Simulation summary

trigonal Cu2Ag7 intermetallic (P-31m, No. 162) (at 6 GPa) was studied in HSE06 hybrid DFT, where its volume per atom equals 16 A^3/atom.

SrIn2As2 (R-3m) was studied in r2SCAN meta-GGA, where its volume per atom equals 29 A^3/atom.

trigonal potassium cadmium chromium bromide (KCdCrBr6) (P312, No. 149) (+1% biaxial strain in the (0001) plane, other dimensions held) was studied in HSE06 hybrid DFT, where its calculated bandgap equals 3.2 eV.

Within r2SCAN meta-GGA, tetragonal calcium aluminum sulfide (CaAl2S4) (I422, No. 97) is found to have a density of 2.396 g/cc, an average nearest-neighbor distance ⟨dNN⟩ of 2.371 angstrom, a cell length a of 7.239 angstrom, a c-axis lattice parameter of 5.878 angstrom and an average Al-site bond length (4 nearest neighbors) of 2.254 angstrom.

Within r2SCAN meta-GGA, tetragonal iron titanium germanide (FeTi2Ge2) (P4/mbm, No. 127) is found to have a total magnetic moment per atom of 0.4 Bohr magnetons per atom.

orthorhombic SiCl2F3I (Cmce, No. 64) (at 1 GPa) was studied in r2SCAN+D3(BJ), where its cell length a equals 6.269 angstrom, its b-axis lattice constant equals 8.211 angstrom, its c-axis lattice parameter equals 22.84 angstrom, its density equals 3.197 g/cc, its average nearest-neighbor distance ⟨dNN⟩ equals 1.956 angstrom and its smallest first-neighbour distance of chlorine equals 2.485 angstrom.

Within r2SCAN meta-GGA, monoclinic PbZnSeTe (P2/m, No. 10) is found to have an average Zn-site bond length (6 nearest neighbors) of 2.834 angstrom.

Within HSE06 hybrid DFT, monoclinic potassium rubidium silver bromide (KRb5Ag2Br4) (C2/m, No. 12) (-2.25% uniaxial strain along [100], other dimensions held) is found to have an electron effective mass m* of 0.62 m0.